DFT results

CaPdSi3 [I4mm]; r2SCAN; mean interband ε2 from 800 to 2500 nm 41
Cu₅Ag₂ [C2/m]; r2SCAN; nearest neighbours (Cu–Cu) 2.47 Å; nearest neighbours (Cu–Ag) 2.67 Å
ZnWO₄ (zinc tungstate) [P2/c]; r2SCAN; electron effective mass 1.50 m_e
Pb₅SnBr₁₂ [C2/m]; r2SCAN+rVV10; field gradient Vzz (Sn) 2.28 ×10²¹ V/m²; field gradient's asymmetry (Sn) 0.00
La₄RuZn [C2/c]; r2SCAN; states at the Fermi level per eV per atom of its element (La 5d) 1.17; states at the Fermi level per eV per atom of its element (La 4f) 0.10; states at the Fermi level per eV per atom of its element (Ru 4d) 0.25; states at the Fermi level per eV per atom of its element (Zn 3d) 0.021
SrCoSbO₅ [C2/c]; r2SCAN+U; mean Bader basin volume (Sr) 16.6 Å³; mean Bader basin volume (Co) 9.9 Å³; mean Bader basin volume (Sb) 8.9 Å³; mean Bader basin volume (O) 14.4 Å³
Sc₆SbAs₂Te₃ [C2/m]; r2SCAN; permittivity at 633 nm (ε1) 6.6; permittivity at 633 nm (ε2) 8.5
Sr₂Sc₂Bi₂P [I4/mmm]; r2SCAN+rVV10; states at the Fermi level per eV per atom of its element (Sr 4d) 0.56; states at the Fermi level per eV per atom of its element (Sc 3d) 1.57; states at the Fermi level per eV per atom of its element (Bi 6s) 0.013; states at the Fermi level per eV per atom of its element (Bi 6p) 0.064; states at the Fermi level per eV per atom of its element (P 3p) 0.077